DFT results

Q: What does SOGGA11 give for CaO6PbSe (space group P312, trigonal)?
A: The mean electronic dielectric constant ε_∞ is 3.699, the static refractive index n(0) averaged over directions is 1.923 and the linear birefringence (e-ray index minus o-ray index) is -0.302.

Task: estimate the PBEsol result for AgInMg2Se4 (space group I-42m, tetragonal) (remark: doubtful).
Answer: mean electronic dielectric constant ε_∞ 6.709, κ_l,avg (300 K) 2.281 W/m·K, lattice contribution to the thermal conductivity normal to the c axis at 300 K 2.393 W/m·K, phonon thermal conductivity along the c-axis at 300 K 2.057 W/m·K, isotopically pure lattice thermal conductivity κ_pure at 300 K, averaged over x, y and z 2.304 W/m·K and static refractive index n(0) averaged over directions 2.590

Task: estimate the r2SCAN result for Cl6InSeTl (space group I-4, tetragonal) (-2.4% uniaxial strain parallel to [001]).
Answer: mean electronic dielectric constant ε_∞ 4.549 and static refractive index n(0) averaged over directions 2.133

Q: What does r2SCAN give for Ba2Cu2SSe2 (space group C2/m) (remark: doubtful)?
A: The mean electronic dielectric constant ε_∞ is 7.211 and the static refractive index n(0) averaged over directions is 2.685.

Q: What does PBEsol give for AgGaSe4Sn (space group I-4, tetragonal) (remark: doubtful)?
A: The mean electronic dielectric constant ε_∞ is 9.773 and the static refractive index n(0) averaged over directions is 3.126.

Task: estimate the AK13 result for ClScSe (space group Pmmn, orthorhombic).
Answer: mean electronic dielectric constant ε_∞ 5.216 and static refractive index n(0) averaged over directions 2.284

Task: estimate the r²SCAN+D3(BJ) result for Cu3Se3TaTe (space group R3m, rhombohedral).
Answer: mean electronic dielectric constant ε_∞ 7.044 and static refractive index n(0) averaged over directions 2.654

Task: estimate the r2SCAN result for perovskite-type rubidium tantalate (fixed KTaO3 cell).
Answer: mean electronic dielectric constant ε_∞ 5.104, static refractive index n(0) averaged over directions 2.259 and linear birefringence (e-ray index minus o-ray index) 0.000

Task: estimate the r2SCAN result for BaSrSc2Te6 (space group Cm).
Answer: mean electronic dielectric constant ε_∞ 8.188 and static refractive index n(0) averaged over directions 2.861

Q: What does PBEsol give for FrRb3SeTe (space group I212121, orthorhombic)?
A: The mean electronic dielectric constant ε_∞ is 3.643 and the static refractive index n(0) averaged over directions is 1.909.

Q: What does r2SCAN give for ordered CdSn0.5Si0.5N2 (space group I-4, tetragonal) (remark: doubtful)?
A: The mean electronic dielectric constant ε_∞ is 6.304 and the static refractive index n(0) averaged over directions is 2.511.

Task: estimate the r²SCAN+D3(BJ)-ATM result for I4InNaRb2 (space group P2/m, monoclinic).
Answer: mean electronic dielectric constant ε_∞ 3.401 and static refractive index n(0) averaged over directions 1.844

Q: What does PBEsol give for Be2MgS3 (space group Cc, monoclinic)?
A: The mean electronic dielectric constant ε_∞ is 5.016 and the static refractive index n(0) averaged over directions is 2.240.

Task: estimate the PBEsol result for InO6YZn3 (space group R3m, rhombohedral) (remark: doubtful).
Answer: mean electronic dielectric constant ε_∞ 5.026 and static refractive index n(0) averaged over directions 2.242

Task: estimate the SOGGA11 result for scheelite-type barium molybdate (space group I41/a, tetragonal).
Answer: mean electronic dielectric constant ε_∞ 3.287, static refractive index n(0) averaged over directions 1.813 and linear birefringence (e-ray index minus o-ray index) -0.012

Task: estimate the PBEsol result for AsMg2PSr (space group Cm, monoclinic).
Answer: mean electronic dielectric constant ε_∞ 8.438 and static refractive index n(0) averaged over directions 2.905

Q: What does r²SCAN+D4 give for barium zincate (space group Cmcm, orthorhombic)?
A: The mean electronic dielectric constant ε_∞ is 4.126 and the static refractive index n(0) averaged over directions is 2.031.

Task: estimate the LDA result for A-type yttrium oxide (biaxially strained by +1.6% in the (0001) plane).
Answer: mean electronic dielectric constant ε_∞ 4.491, static refractive index n(0) averaged over directions 2.119 and linear birefringence (e-ray index minus o-ray index) -0.029
Experiment gives unstrained Y2O3 (Ia-3) an electronic permittivity of 3.64 and a refractive index of 1.92 (average index).

Task: estimate the PBEsol result for AsIr2SbSe2 (space group P21, monoclinic).
Answer: mean electronic dielectric constant ε_∞ 18.00 and static refractive index n(0) averaged over directions 4.242

Q: What does PBEsol give for CuAuAl2S4 (space group I-4) (remark: doubtful)?
A: The mean electronic dielectric constant ε_∞ is 7.448 and the static refractive index n(0) averaged over directions is 2.729.

Q: What does r2SCAN give for BrCs4IO (space group I4mm, tetragonal) (remark: doubtful)?
A: The mean electronic dielectric constant ε_∞ is 2.744 and the static refractive index n(0) averaged over directions is 1.657.

Task: estimate the PBEsol result for ordered In0.5Ga0.5YN2 (space group R3m, rhombohedral) (+3.6% strain along the [11-20] axis, no transverse cell relaxation) (remark: doubtful).
Answer: mean electronic dielectric constant ε_∞ 8.030 and static refractive index n(0) averaged over directions 2.834

Task: estimate the PBEsol result for ZrGeO4 (space group I41/amd).
Answer: mean electronic dielectric constant ε_∞ 4.519, κ_l,avg (300 K) 14.14 W/m·K, lattice contribution to the thermal conductivity normal to the c axis at 300 K 13.34 W/m·K, phonon thermal conductivity along the c-axis at 300 K 15.76 W/m·K, isotopically pure lattice thermal conductivity κ_pure at 300 K, averaged over x, y and z 14.38 W/m·K and static refractive index n(0) averaged over directions 2.126

Task: estimate the r2SCAN result for Hf3O12SnZn4 (space group P-1, triclinic).
Answer: mean electronic dielectric constant ε_∞ 4.534 and static refractive index n(0) averaged over directions 2.129

Q: What does PBEsol give for AgLiPbS2Se2Sn (space group P1, triclinic)?
A: The mean electronic dielectric constant ε_∞ is 9.321 and the static refractive index n(0) averaged over directions is 3.053.

Task: estimate the PBEsol result for sodium hydride (space group P63/mmc, hexagonal).
Answer: mean electronic dielectric constant ε_∞ 3.250, static refractive index n(0) averaged over directions 1.803 and linear birefringence (e-ray index minus o-ray index) -0.022
Experimentally, NaH (B1, Fm-3m) has a refractive index of 1.47 (at 589 nm).

Q: What does PBEsol+D3(BJ) give for barium indate (space group I-42m, tetragonal)?
A: The mean electronic dielectric constant ε_∞ is 4.616, the static refractive index n(0) averaged over directions is 2.148 and the linear birefringence (e-ray index minus o-ray index) is -0.040.

Q: What does r2SCAN give for BiRh2SbZr2 (space group P-4m2, tetragonal) (remark: doubtful)?
A: The mean electronic dielectric constant ε_∞ is 16.11 and the static refractive index n(0) averaged over directions is 4.013.

Q: What does PBEsol give for Ba2Se3 (space group P-1, triclinic)?
A: The mean electronic dielectric constant ε_∞ is 7.297 and the static refractive index n(0) averaged over directions is 2.701.

Q: What does r²SCAN+D3(BJ)-ATM give for LT-zirconium molybdate?
A: The mean electronic dielectric constant ε_∞ is 3.462 and the static refractive index n(0) averaged over directions is 1.861.

Task: estimate the PBEsol result for AlCa2GaO5 (space group Cm, monoclinic).
Answer: mean electronic dielectric constant ε_∞ 3.676 and static refractive index n(0) averaged over directions 1.917

Task: estimate the r²SCAN+D3(BJ) result for B2CaO3S3Zr (space group P1, triclinic).
Answer: mean electronic dielectric constant ε_∞ 4.887 and static refractive index n(0) averaged over directions 2.211